r²SCAN predicts that neutral Sb on the Y site in K$_{2}$YSbTe$_{4}$ (P2/m) (32-atom host supercell) has an average outward displacement of the defect's nearest neighbors of -0.010 Å and a greatest distance moved by any host atom of 0.030 Å.
r²SCAN predicts that a substitutional Ga impurity at the Al site in LaZn$_{2}$Al$_{2}$ (I4/mmm) (substitution level 1/10) has a density of states N(E) averaged over approximately E$_{F}$ ± 0.4 eV of 0.297 states/eV per atom.
HSE predicts that CrSbS$_{3}$ (001) (Pnma) (6.3 Å thick film) has a total magnetic moment per atom of 0.60 μB/atom.
r²SCAN gives a neutral B vacancy in Mg3BN3 (P4/mmm) (56-atom cell) (remark: doubtful) a total magnetization of the cell of 3 μB.
HSE gives a neutral vacancy on the Sb sublattice in Mg$_{2}$Pt$_{5}$Sb (Pbam) (32-site supercell, all Δμ = 0 relative to the elemental phases) (remark: doubtful: it includes the strain energy of another functional's geometry) a defect formation energy of 2.10 eV.
GGA-PBEsol gives RuCoCu2 (P4/mmm) a speed of sound (longitudinal, polycrystalline) of 5.545 km/s, a speed of sound (shear waves, polycrystal) of 2.658 km/s and an elastic-constant Debye temperature T$_{D}$ of 390.8 K.
vdW-DF-C09 predicts that a neutral vacancy on the Ta sublattice in Ta$_{2}$VO$_{6}$ (C2/m) (36-atom host supercell) has a calculated electronic gap between occupied and empty levels of 0.117 eV.
HISS gives Rb$_{2}$CuTaSe$_{4}$ (010) (Fddd) (6.9 Å thick film) an ionization potential of 5.21 eV.